Crystal  Symmetry  System  Method  Remark  Result
tetragonal MgAl2Se4 (magnesium aluminum selenide)  P-42m  neutral missing Mg atom, relative to the pure elements, supercell of 28 atoms  hybrid DFT (HSE06)  doubtful: it includes the strain energy of another functional's geometry  formation energy E_f 4.2 eV
rhombohedral TiTa2NbC4 (titanium tantalum niobium carbide)  R3m  neutral Ti-on-Ta antisite (site 2 of 2), 32 atoms per supercell  optB88-vdW  -  density of states N(E) averaged over approximately EF ± 0.4 eV 0.335 states/eV per atom
(100) monoclinic barium titanate surface  C2/m  12.9 Å thick layer  DFT (r2SCAN)  -  specific surface energy 0.4 J m-2
monoclinic OsHCl6  C2/m  substitutional Ir impurity at the Os site, on 1 of 4 sublattice sites  HSE12  -  theoretical highest occupied to lowest unoccupied eigenvalue gap 1.178 eV; total magnetic moment per cell 1 μB; highest spin magnetic moment among all atomic sites 1.856 μB
Ti8Nb2C7N  Pm  middle pair  hybrid DFT (HSE06)  doubtful: it includes the strain energy of another functional's geometry  energy change ΔE on forming the pair from isolated defects 0.019 eV
monoclinic vanadium monoboride  P21/m  -  vdW-DF2  -  density of states N(E) averaged over approximately EF ± 0.4 eV 0.336 states/eV per atom
(010) orthorhombic In2PSb surface  Ima2  11.0 Å thick layer  DFT (r2SCAN)  -  mean nearest-neighbour (NN) spacing 2.622 angstrom; film thickness (nucleus to nucleus) 9.604 angstrom; shortest interatomic distance 2.527 angstrom
Ti6SnSb2 (titanium tin antimonide)  -  (10-10)-cut slab, thickness t ≈ 12 Å (ordered-cell indices), Ta substitution at the outermost Ti sites  DFT-PBEsol  -  density of states N(E) averaged over approximately EF ± 0.2 eV 0.917 states/eV per atom